Computed values

hydroxylated α-cristobalite SiO2(101) (single silanols, 4.9 OH/nm²), band of the Hf-O stretch of O bonded to C and Hf (2 modes per cell) at the reacting site after the step O-H* + Hf(OMe)4 → O-Hf(OMe)3* + MeOH, in-plane cell area of 1.6 nm² / GGA-PBEsol (remark: the product may have lower forms) / average bond length for the stretching mode 1.960 angstrom
gas-phase dissociation 4-NCC6H4NH2 → C7H4N (SMILES N#Cc1cc[c]cc1) + NH2, parent molecule: 4-aminobenzonitrile / ωB97M-V//ωB97X-D3(BJ) (remark: not checked against measurements) / bond dissociation energy D_0 4.59 eV